Within r²SCAN + T-matrix and Boltzmann transport, the magnesium interstitial (Mgᵢ) in wurtzite zinc oxide [P6₃mc] (charge +2, no free-carrier scattering, averaged over directions) (remark: this method missed its lab check on dopants that give free carriers; the defect's scattering is probably a little low; rough, as an atom is too loosely held to be harmonic) is found to have a defect concentration giving ΔκL/κL,0 = −10% at room temperature of 1e+19 cm⁻³ and a defect concentration giving ΔκL/κL,0 = −50% at room temperature of 1.3e+20 cm⁻³.
aqueous [Sn(C3H2O4)2(H2O)2] (octahedral, singlet, ligand bound by 4 carboxyl O; ligand, in any protonation state: malonate) was studied in ωB97M-V/SMD//B3LYP-D4 with 12 explicit outer waters, where its total outer-water charge (IAO) equals 0.25 e.
Interstitial Li atom at an intrinsic stacking fault (ISF) on (111) in indium antimonide (InSb) [F4̄3m] (charge +1, relative to its lowest site in the bulk on the polar fault's lower-energy side) was studied in r²SCAN (VASP) (remark: not checked against measurements; uncertain by about 0.005 eV from the potential step across the fault), where its site energy E_site for a position adjacent to 3 Sb and offset 1.6 Å from the middle of the fault toward the anion-polar face equals 0.091 eV, its defect site energy at a distance of 2.1 Å from the central plane of the fault in the cation-face direction (coordination: 3 Sb, 3 In) equals 0.095 eV, its defect site energy at a distance of 3.8 Å from the central plane of the fault in the cation-face direction (coordination: 3 Sb, 3 In) equals 0.302 eV, its defect site energy at a distance of 5.2 Å from the central plane of the fault in the cation-face direction (coordination: 4 In, 6 Sb) equals 0.152 eV, its site energy E_site for a position adjacent to 4 Sb and offset 5.2 Å from the middle of the fault toward the anion-polar face equals -0.006 eV and its defect site energy at a distance of 5.7 Å from the central plane of the fault in the cation-face direction (coordination: 3 Sb, 3 In) equals 0.304 eV.
A C atom (in C5H12CuNO; bonded to H, O and 2 C) of the adsorbed product of the step Si-H* + Cu(dmap)2 → Si-Cu(dmap)* + Hdmap (dmap = 1-dimethylamino-2-propoxo) on H-terminated Si(100)-(2×1) (one H per dimer atom) (coverage 0.85 per nm²) was studied in PBEsol ΔSCF on r²SCAN+rVV10 geometries (remark: its lab check passed, but had no case like this; the product may have lower forms), where its binding energy Eb of the carbon 1s level with respect to the vacuum level of the surface without adsorbates (calibrated to one measured line) equals 290.46 eV.
The reaction O-Pd(acac)* + N2H4 → O-Pd(NHNH2)* + Hacac (co-reactant's ligand exchange; following O-H* + Pd(acac)2 → O-Pd(acac)* + Hacac; the grafted Pd is bonded to one O and one OH of the surface) on α-cristobalite SiO₂(101) slab with 4.9 single Si–OH groups per square nanometer of surface (1.63 nm² cell) was studied in r²SCAN+rVV10 (remark: includes a rearrangement of the surface), where its ZPE correction to E_ads (before reaction) equals 0.13 eV.
Within RPBE on r²SCAN geometries, In dissolved in AlMo₃ [Pm3̄n] (rich limits set by the pure elements or spontaneous vacancies, ignoring other compounds) (remark: the same calculation in r2SCAN missed its lab check; this route is in doubt) is found to have an equilibrium activation energy Q for diffusion via Mo vacancies in the Mo-rich limit, measured from its lowest-energy site of 6.87 eV and an equilibrium activation energy Q for diffusion via Mo vacancies in the Al-rich limit, measured from its lowest-energy site of 5.33 eV.
Within G0W0@ωB97X-D3(BJ)//ωB97X-D3(BJ), gaseous VBr4 (name: vanadium tetrabromide) (remark: not checked against measurements) is found to have a BE of occupied level 7 (levels counted from the highest, degeneracies grouped) of 12.4 eV, a BE of occupied level 8 (levels counted from the highest, degeneracies grouped) of 12.5 eV, a BE of occupied level 9 (levels counted from the highest, degeneracies grouped) of 12.5 eV, a BE of occupied level 10 (levels counted from the highest, degeneracies grouped) of 12.6 eV, a BE of occupied level 11 (levels counted from the highest, degeneracies grouped) of 13.3 eV and a BE of occupied level 12 (levels counted from the highest, degeneracies grouped) of 24.2 eV.
The reaction O-H* + MgCp2 → O-Mg(C5H5)* + CpH (first ligand exchange) on hydroxylated ZrO₂(1̄11) of the monoclinic phase, with 4.5 bridging OH groups per nm² (1.33 nm² cell) was studied in r²SCAN+rVV10, where its computed initial band gap Eg of the thin slab with its surface states equals 4.43 eV and its computed thin-slab band gap with surface states for the activated complex equals 3.04 eV.
Cl elimination from adsorbed RuCl₂(CO)₃ to adsorbed RuCl(CO)₃ on Al-terminated RuAl(100) already carrying 3.7 Cl/nm² (1.07 nm² cell) was studied in harmonic transition-state theory on RPBE//rev-vdW-DF2 (remark: the barrier may be too high, as the path starts above the reactants' lowest state; the search may have missed a lower arrangement of the layer; may be too fast, as any rise to the separated fragments isn't counted), where its log10 k_fwd (s⁻¹) at 200 °C equals 1.9, its log10 k_fwd (s⁻¹) at 300 °C equals 3.8, its log10 k_fwd (s⁻¹) at 400 °C equals 5.1 and its base-10 logarithm of the reaction probability per incident gas molecule at 300 °C, if not blocked by the layer equals 0.0.
Within PBEsol + Landauer transport, Mg at the Σ19 (331)[1-10] symmetric tilt grain boundary in fcc Cu (substituting for Cu, 3.59 solute atoms per nm²) (remark: the same calculation in r2SCAN missed its lab check on pure metals' clean boundaries; may not be converged) is found to have an increase in resistance-area product over the clean boundary of -0.022 fΩ m², a specific resistance of 0.230 fΩ m², a mean electron reflection probability of 21.0 % and a specific Landauer conductance (per unit area) of 0.9143 ×10¹⁵ S/m².
Within HSE06 on r²SCAN geometries, a Zn atom (bonded to 4 O; 2.33 Å from the defect) at interstitial H (charge -1; as a hydroxyl; nearest metals In at 2.2 Å, Zn at 2.3 Å, Zn at 2.3 Å, Zn at 2.5 Å and Zn at 2.8 Å) in amorphous In-Zn oxide (In:Zn = 1:1) (remark: such values missed their lab check; a learned potential made the glass; it may ionize in a larger cell; metals trap two of the electrons, and in HSE06 such forms are almost never as stable as charge +1) is found to have a ⁶⁷Zn quadrupole coupling C_Q (eQV_zz/h) of 27.7 MHz.
Within ωB97M(2) with measured sublimation enthalpies, the reaction Rh(acac)(CO)2(g) + 19/6 O3(g) → Rh(s) + 3 CO2(g) + 4 CO(g) + 7/2 H2O(g) (acac: acetylacetonate) (remark: the same calculation in ωB97M-V missed its lab check) is found to have a reaction enthalpy at 298 K of -24.14 eV.
Within DFT (r2SCAN), a defect pair of a substitutional tantalum impurity at the hafnium site and the hydrogen interstitial (Ta_Hf–Hᵢ) in hafnium oxide (HfO₂) [Pca2₁] (charge 0, C1 symmetry, local vibrational mode: the 2nd highest of 3) is found to have a fractional contribution of the defect's hydrogen atom to the kinetic energy of the mode of 0.94 and a normalized kinetic energy distribution (KED) weight in the mode for a neighboring O atom 2.09 Å away from the defect's H of 0.03.
Within rev-vdW-DF2, TiI on the Al-terminated (110) surface of Al₃Ti precovered with 10.7 C/nm² (1.4 nm² cell) (remark: this method missed its lab check on clean surfaces; the surface itself rearranges; the layer has a lower arrangement that the search missed; may include a further rebuilding of the surface) is found to have a formation energy E_f with respect to solid titanium and gaseous HI and H₂ of -3.80 eV.
A Ga atom (neighbours O at 1.85, 1.91, 1.96 and 2.14 Å; nearest metal Ga at 2.79 Å; 1.73 Å from the defect) with the most spin in its sphere at an O vacancy (charge +1; the missing O was bonded to 2 Ga and 1 Zn; nearest metals Ga at 1.7 Å, Zn at 2.3 Å, Ga at 3.1 Å, Ga at 3.3 Å and Ga at 3.4 Å) in Ga-Zn-O in the amorphous phase (Ga:Zn at. ratio 2:1) was studied in LAK on r²SCAN geometries (remark: a learned potential made the glass; it may ionize in a larger cell; this form is never the stable one in HSE06), where its s-orbital spin population in the atom's PAW sphere equals 0.148 electrons, its p contribution to the atom's net spin in its projector augmented-wave (PAW) sphere equals 0.094 electrons and its on-site d spin population (PAW sphere) equals 0.005 electrons.
Within r²SCAN+rVV10//rev-vdW-DF2, Mo(CH3C(O)CHC(CH2)O)(acac) adsorbed on Mo(111) (acac: acetylacetonate) (remark: the same calculation in rev-vdW-DF2 missed its lab check) is found to have a formation energy relative to Mo(s), CH₄(g), H₂O(g) and H₂(g) of 6.05 eV.